Li2MgHgF6 (space group R3, no. 146)
functional: r2SCAN
E_form: -2.86 eV/atom

PtZnGe4N4 (space group P4_2/mcm, no. 132)
functional: N12-SX
computed bandgap: 2.50 eV

half-Heusler ZrPdGe
functional: HSE06
computed min. direct gap: 1.738 eV

VNb3 (space group Fm-3m, no. 225)
functional: r2SCAN
intrinsic resistivity at 300 K: 29.1 micro-ohm cm

CsTlTiCl5Br (space group Imm2, no. 44)
functional: r2SCAN
E_form: -1.84 eV/atom

SrMg2Y (space group Fm-3m, no. 225)
functional: PBEsol
V/N: 30.4 A^3/atom

Cs2RbI3 (space group P-3m1, no. 164)
functional: MACE-MPA-0 (machine-learned potential)
compression modulus: 11 GPa

CaPdCu (space group Imma, no. 74)
functional: PBEsol
compression modulus: 94 GPa

Al2Ga2SbAs3 (space group Pmm2, no. 25), -0.75% isotropic strain within the (001) plane
functional: r2SCAN
V/N: 24.1 A^3/atom

Ba2TlInBr5Cl (space group P1, no. 1)
functional: GW (G0W0 from PBEsol)
computed bandgap: 5.24 eV

In3PAsSb (space group C222, no. 21)
functional: r2SCAN
V/N: 29.6 A^3/atom

monteponite (CdO)
functional: rVV10
density of states within about 0.4 eV of the Fermi energy: 0.323 states/eV per atom
highest zone-center phonon frequency of the computed cell: 393.8 1/cm

Ti2V3CN4 (space group P-6m2, no. 187)
functional: MS-PBEl
density of states within about 0.2 eV of the Fermi energy: 0.373 states/eV per atom
spin polarization around the Fermi energy: 46.83 %
max. atomic spin moment ms: 0.469 μ_B

SnCd2Zn3Te6 (space group P3m1, no. 156)
functional: GLLB-SC
directionally averaged hole effective mass (harmonic mean): 0.563 mₑ

BaCaZnSb2 (space group Cmc21)
functional: LDA
remark: doubtful: it includes the strain energy of another functional's geometry
E_form: -0.87 eV/atom

CaAg2Ga4 (space group I4/mmm, no. 139)
functional: r2SCAN
E_form: -0.14 eV/atom

TaW2 (space group Cmme, no. 67)
functional: PBEsol
E_form: -0.04 eV/atom

Hf2InC MAX phase (space group P6_3/mmc, no. 194), at a pressure of 8 GPa
functional: PBEsol
V/N: 16.4 A^3/atom

ordered HfSe1.5Te0.5 (space group P3m1, no. 156)
functional: r2SCAN
remark: doubtful: it includes the strain energy of another functional's geometry
E_form: -1.41 eV/atom

Ga5As2Sb3 (space group Imm2)
functional: r2SCAN
computed min. direct gap: 0.253 eV

NiPt2Zn (space group P4/mmm, no. 123)
functional: PBEsol
V/N: 13.4 A^3/atom

CaZnAgSi2 (space group I-4m2, no. 119)
functional: PBEsol
stiffness matrix element C33: 174.4 GPa
stiffness matrix element C44: 58.14 GPa
ħω_p (directional average): 4.820 eV
basal-plane Drude plasma energy ħω_p: 5.004 eV
ħω_p,c: 4.430 eV
product of resistivity and electron mean free path, averaged over directions: 19.19 10⁻¹⁶ Ω m²

ordered Ge0.25Si0.75 (space group R-3, no. 148), +1% isotropic strain within the (0001) plane
functional: r2SCAN
remark: doubtful: the average over energy may be far from the value at the Fermi level itself, and can even change the other way
density of states within about 0.2 eV of the Fermi energy: 0.067 states/eV per atom

BaAuZn2Ga (space group Imm2, no. 44)
functional: MACE-MPA-0 (machine-learned potential)
V/N: 23.3 A^3/atom